Within DFT-LDA, Mg2AgGaSeO3 (space group Cm) is found to have a hole mass (harmonic mean over directions) of 1.903 m_e.

K₂HgTiSe₄ (space group I4̄2m) was studied in GGA-PBEsol, where its hole mass (harmonic mean over directions) equals 1.023 m_e, its shear modulus (Hill average) equals 13.60 GPa, its Young's modulus (Hill average) equals 34.65 GPa, its elastic constant C11 equals 42.96 GPa and its elastic constant C12 equals 14.65 GPa.

CH₂N₄ (space group P1) was studied in rev-vdW-DF2 (remark: doubtful), where its hole mass (harmonic mean over directions) equals 2.553 m_e.

Within r2SCAN+rVV10, CaGeCl4 (space group C2/m) is found to have a hole mass (harmonic mean over directions) of 1.156 m_e.

Within r2SCAN+D3(BJ), Ga4Se3S (space group P63mc) (-1.2% uniaxial strain along [1-100]) is found to have a hole mass (harmonic mean over directions) of 0.363 m_e, an energy relative to the unstrained cell of 1.129 meV/atom and a uniaxial stress, positive in tension of -1.212 GPa.

Cd₃Mg₂STe₄ (space group Cm) was studied in OFR2 (remark: doubtful), where its hole mass (harmonic mean over directions) equals 0.335 m_e.

Within r2SCAN+SOC, Ti₂RuNiBi₂ (space group I4̄2d) ((001) in-plane biaxial strain of +1.6%, no out-of-plane cell relaxation) is found to have a hole mass (harmonic mean over directions) of 0.693 m_e, an energy relative to the unstrained cell of 8.762 meV/atom and a mean in-plane stress, positive in tension of 4.367 GPa.

Within GGA-PBEsol, Li2InBS4 (space group I-4) (remark: doubtful) is found to have a hole mass (harmonic mean over directions) of 0.719 m_e.

C₄H₆N₄O₃S₂ (space group P1̄) (external pressure of 6 GPa) was studied in HSE06+D3(BJ) (remark: doubtful), where its hole mass (harmonic mean over directions) equals 4.469 m_e.

C₂H₈N₆NiS₂ (space group P2₁/c) (external pressure of 4 GPa) was studied in MGGAC (remark: doubtful), where its hole mass (harmonic mean over directions) equals 4.494 m_e.

Mg₄CdZnS₆ (space group P2/m) (external pressure of 4 GPa) was studied in optB86b-vdW, where its hole mass (harmonic mean over directions) equals 0.738 m_e.

Within AM05, HfTa₂WO₁₀ (space group P4) (external pressure of 10 GPa) (remark: doubtful) is found to have a hole mass (harmonic mean over directions) of 0.579 m_e.

Mg5VO6 (space group C2/m) was studied in GGA-PBEsol (remark: doubtful), where its hole mass (harmonic mean over directions) equals 4.820 m_e.

Ba₃GeS₄ (space group P4/mmm) (keeping the Ba₃SnS₄ lattice) was studied in GGA-PBEsol, where its hole mass (harmonic mean over directions) equals 0.383 m_e.

Within rSCAN, Rb₂SBr₄ (space group I4/mmm) (remark: doubtful) is found to have a hole mass (harmonic mean over directions) of 7.357 m_e.

Within vdW-DF2, MgHgTe₂ (space group Pmn2₁) (-1.5% [010] uniaxial strain) is found to have a hole mass (harmonic mean over directions) of 0.391 m_e.

Within r2SCAN+D4+SOC, C₁₀H₆Te₂ (space group P1̄) is found to have a hole mass (harmonic mean over directions) of 2.110 m_e.

Within r²SCAN, K2InBiBr6 (space group R3) is found to have a hole mass (harmonic mean over directions) of 0.332 m_e.

Within GGA-PBEsol, Cu₂ZnGa₂S₅ (space group Cm) is found to have a hole mass (harmonic mean over directions) of 0.666 m_e.

FePb2C6P6 (space group P-3) was studied in r2SCAN+rVV10 (remark: doubtful), where its hole mass (harmonic mean over directions) equals 0.792 m_e.

Within MS0, ZnSnSSe (space group P6₃mc) is found to have a hole mass (harmonic mean over directions) of 0.619 m_e and a median energy of the optical transitions of 4.534 eV.

Within GGA-PBEsol, LuAgO₂ (space group P6₃/mmc) (remark: doubtful) is found to have a hole mass (harmonic mean over directions) of 1.254 m_e.

C4H9N5 (space group C2/c) (-1.5% biaxial strain in the (001) plane, other dimensions held) was studied in SG4 (remark: doubtful), where its hole mass (harmonic mean over directions) equals 3.379 m_e.

Within r²SCAN, Cs2CoSeSF (space group Cm) (remark: doubtful) is found to have a hole mass (harmonic mean over directions) of 3.052 m_e.

Within GLLB-SC, HgZn₃S₄ (space group P3m1) is found to have a hole mass (harmonic mean over directions) of 0.533 m_e.

Within GGA-PBEsol, PbAu₂SiS₄ (space group I222) (remark: doubtful: it relaxed to a cell whose proportions differ from the given one's by over 8%) is found to have a hole mass (harmonic mean over directions) of 0.442 m_e.

Cs2SnPbSe6 (space group P1) was studied in GGA-PBEsol, where its hole mass (harmonic mean over directions) equals 1.621 m_e.

C₆H₁₀BrNPbS₂ (space group P1̄) was studied in HSE06+D3 (remark: doubtful), where its hole mass (harmonic mean over directions) equals 2.433 m_e.

ZnIn₄P₄O (space group R3m) was studied in r²SCAN (remark: doubtful: the gap is so narrow that the bands may be inverted), where its hole mass (harmonic mean over directions) equals 0.121 m_e.

MgVO₃ (space group Cmcm) (-3% (010) biaxial strain) was studied in LDA+U, where its hole mass (harmonic mean over directions) equals 5.774 m_e and its largest spin moment on one atom equals 1.043 μB.

La3AuO6 (space group P2/m) was studied in vdW-DF2 (remark: doubtful), where its hole mass (harmonic mean over directions) equals 1.915 m_e.

Within optB88-vdW, Al₇P₅Sb₂ (space group R3m) is found to have a hole mass (harmonic mean over directions) of 0.306 m_e.